When InAlSnO5 (indium aluminum tin oxide) [Cc, #9] is calculated with r2SCAN+rVV10, the ρ is 6.52 g/cm³, the decomposition energy ΔE_d (compound minus competing phases) is 94 meV per atom and the E_coh is 5.30 eV per atom.
We ran r2SCAN meta-GGA on CaZr5C3 (calcium zirconium carbide) [P1, #1] and found that its ρ is 5.37 g/cm³, its decomposition energy ΔE_d (compound minus competing phases) is 64 meV per atom, its E_coh is 6.61 eV per atom and its Fermi-level density of states is 0.36 per eV per atom.
When L10 CdPt is calculated with r2SCAN meta-GGA, the ρ is 15.00 g/cm³, the E_coh is 3.78 eV per atom and the Fermi-level density of states is 0.255 per eV per atom.
When ZnCrF4 (zinc chromium fluoride) [P2/c, #13] is calculated with r2SCAN+U, the ρ is 4.45 g/cm³ and the decomposition energy ΔE_d (compound minus competing phases) is 55 meV per atom.